Simulation summary

compound & symmetry & case & theory & result \\
\hline
ScSbS$_{3}$ & Pnma & - & the study of doping limits (r²SCAN+rVV10, against HSE06's band edges) & p-type doping limit relative to the valence band maximum 0.55 eV; E$_{C}$ − E$_{F}$ at the n-type doping limit 0.37 eV \\
Pt$_{15}$OsSe$_{16}$ & Fmm2 & - & r2SCAN meta-GGA & shear elastic modulus 24 GPa; elastic modulus 67 GPa \\
SbAsO$_{4}$ & P2$_{1}$/m & - & DD-RSH-CAM with spin-orbit coupling & calculated difference between the lowest direct and fundamental band gaps (E$_{dir}$ − E$_{g}$) in DD-RSH-CAM 0.25 eV \\
h-YInO$_{3}$ & - & - & r²SCAN (on a learned potential's structures, which DFT didn't relax again where its forces were small, with any size correction from that potential's own relaxations) & E$_{m}$ (Cu_i, lowest-barrier path) 0.654 eV \\
ecandrewsite (ZnTiO$_{3}$) & - & (0001) face & RPBE & E$_{ad}$ of H using RPBE 0.93 eV \\
tetragonal SrWO$_{4}$ & - & - & r2SCAN meta-GGA & E$_{surf}$ of the energetically most favourable (001) termination 0.544 J m⁻² \\
Sc$_{5}$SiTe$_{5}$ & C2/m & (001) face & r2SCAN meta-GGA & E$_{vac}$ − E$_{F}$ 4.53 eV \\
Rb$_{2}$MgBr$_{4}$ & I4/mmm & - & r²SCAN+rVV10 & calculated band-gap energy 4.54 eV \\
Gd3ScTa12O36 & Cm & (010) surface & r2SCAN meta-GGA & surface energy per unit area 1.16 J m⁻² \\
Hg3Cd2 & Fdd2 & - & r2SCAN meta-GGA & formation enthalpy 0.01 eV/atom \\
VMo$_{2}$O$_{6}$ & P4$_{2}$/mnm & (110) face & r2SCAN meta-GGA & E$_{vac}$ − E$_{F}$ 5.14 eV \\
SbAsSe$_{3}$ & P2$_{1}$/c & - & HSE06+D3 & calculated band-gap energy 1.34 eV \\